TaSi2 (Cmcm) by PET-OMAD-S (machine-learned potential) (remark: doubtful: it relaxed to a cell whose proportions differ from the given one's by over 8%; without LO-TO splitting) → highest phonon wavenumber at q = 0 (without LO–TO splitting) 441 cm⁻¹